Computed values

[r2SCAN] Hf4WMn5 (space group P4/mmm): DOS near E_F (about ±0.2 eV) = 0.620 states/eV per atom, spin polarization near E_F = -12.27 %, largest single-site spin moment (m_max) = 3.305 μB
[AM05] rock-salt ZnTe (space group Fm-3m): DOS near E_F (about ±0.2 eV) = 0.486 states/eV per atom, mean carrier speed at the Fermi energy = 6.270 10⁵ m/s
[AM05] BaPtSi3 (space group I4mm), -4.5% isotropic strain within the (001) plane: DOS near E_F (about ±0.2 eV) = 0.283 states/eV per atom
[r2SCAN] Ru3Pt5 (space group Cmmm), same cell size and shape as Ru3Ni5: DOS near E_F (about ±0.2 eV) = 0.885 states/eV per atom